Calculated properties

Ca2PtCd (No. 225)
functional: r2SCAN
share of sunlight that a flat surface absorbs: 32 %
plasmonic quality −ε1/ε2 at 633 nm: 0.58
reflectance at 633 nm: 53 %
transmittance of daylight through a film 10 nm thick: 51 %
contrast of the reflectance between polarisations at 633 nm: 0 points
ratio of the second-greatest to the greatest of the three principal plasma energies: 1

Rb2Au3 (No. 71)
functional: r2SCAN
share of sunlight that a flat surface absorbs: 57 %
plasmonic quality −ε1/ε2 at 555 nm: 0.00
reflectance at 555 nm: 36 %
transmittance of daylight through a film 10 nm thick: 43 %
contrast of the reflectance between polarisations at 555 nm: 37 points

L12 PtCu3
functional: r2SCAN
share of sunlight that a flat surface absorbs: 33 %
plasmonic quality −ε1/ε2 at 532 nm: 0.53
reflectance at 532 nm: 61 %
transmittance of daylight through a film 10 nm thick: 26 %
contrast of the reflectance between polarisations at 532 nm: 0 points

BaPt2 (Fd-3m)
functional: r2SCAN
share of sunlight that a flat surface absorbs: 47 %
plasmonic quality −ε1/ε2 at 633 nm: 0.00
reflectance at 633 nm: 57 %
transmittance of daylight through a film 10 nm thick: 19 %

CaLuNi2As2 (No. 194)
functional: r2SCAN
share of sunlight that a flat surface absorbs: 53 %
plasmonic quality −ε1/ε2 at 633 nm: 0.00
reflectance at 633 nm: 40 %
transmittance of daylight through a film 10 nm thick: 37 %
contrast of the reflectance between polarisations at 633 nm: 2 points
mean ε2 of the transitions between bands from 800 to 2500 nm: 21.6

AgSn5As3P (No. 160)
functional: r2SCAN
share of sunlight that a flat surface absorbs: 26 %
plasmonic quality −ε1/ε2 at 633 nm: 0.33
reflectance at 633 nm: 69 %
transmittance of daylight through a film 10 nm thick: 11 %
contrast of the reflectance between polarisations at 633 nm: 4 points
mean ε2 of the transitions between bands from 800 to 2500 nm: 61.1

Li2RhSi (No. 216)
functional: r2SCAN
share of sunlight that a flat surface absorbs: 26 %
plasmonic quality −ε1/ε2 at 633 nm: 1.27
reflectance at 633 nm: 71 %
transmittance of daylight through a film 10 nm thick: 42 %
contrast of the reflectance between polarisations at 633 nm: 0 points
mean ε2 of the transitions between bands from 800 to 2500 nm: 24.8

BaCu6P2 (No. 123)
functional: r2SCAN+rVV10
share of sunlight that a flat surface absorbs: 49 %
plasmonic quality −ε1/ε2 at 633 nm: 0.00
reflectance at 633 nm: 46 %